According to r²SCAN+rVV10, C₃₂H₃₆FeN₄ [P-1, No. 2] has a formation energy of -0.07 eV per atom.

According to HSE06, HF [Cmcm, No. 63] has a theoretical electronic band gap of 9.77 eV.

At the r²SCAN+rVV10 level, Rb3LaPu2Se6 [C2/m] shows a saturation magnetization of 0.30 T.

At the r2SCAN level, Co8Ir [I4/mmm] shows an average partial charge on cobalt by Bader partitioning of 0.10 e and an average partial charge on iridium by Bader partitioning of -0.84 e.

At the HSE06 level, Ra₂FePaO₆ [Fm-3m, No. 225] shows a theoretical lowest direct bandgap of 3.57 eV and a theoretical band gap with SOC of 3.29 eV.

At the r²SCAN+U level, YMnCrO₆ [P-31c, No. 163] shows an incompressibility of 173 GPa.

According to r2SCAN, Pd₅Ga₂Al [Pbam, No. 55] has a Pd 4d contribution to N(E_F) in states per eV per Pd atom of 0.28, a Ga 4s contribution to N(E_F) in states per eV per Ga atom of 0.031, a Ga 4p contribution to N(E_F) in states per eV per Ga atom of 0.45 and an Al 3p contribution to N(E_F) in states per eV per Al atom of 0.21.

According to r2SCAN, Y₄SbPS₂ [P2/m, No. 10] has an Y 4d contribution to N(E_F) in states per eV per Y atom of 0.56, a Sb 5s contribution to N(E_F) in states per eV per Sb atom of 0.002, a Sb 5p contribution to N(E_F) in states per eV per Sb atom of 0.13, a P 3p contribution to N(E_F) in states per eV per P atom of 0.078 and a S 3p contribution to N(E_F) in states per eV per S atom of 0.063.

At the r2SCAN level, Sr₂Ag₃Zn [Fmmm, No. 69] shows a bare intraband plasma frequency ħω_p of 4.90 eV, a lowest principal unscreened plasma frequency of 4.25 eV, a lowest bulk plasmon energy of 4.22 eV, a width Δ(ħω) of the transparency band above the plasmon of 0.00 eV, a −ε′/ε″ (633 nm) of 0.86 and an absorptance averaged over the solar spectrum in the opaque limit of 31 %.

According to r2SCAN, Ba₂Fe₃B₅ [C2, No. 5] has a magnetic moment per atom of 0.00 μ_B/atom.

At the r2SCAN level, IrPtSi₄ [I4₁/amd, No. 141] shows a second-order elastic constant C11 of 211 GPa, a second-order elastic constant C12 of 170 GPa, a second-order elastic constant C13 of 171 GPa, a second-order elastic constant C33 of 211 GPa, a second-order elastic constant C44 of 58.8 GPa and a second-order elastic constant C66 of 56.5 GPa.

According to r²SCAN+rVV10, YBr₂F [P6₃/mmc, No. 194] has a conduction-band effective mass of 1.00 m₀.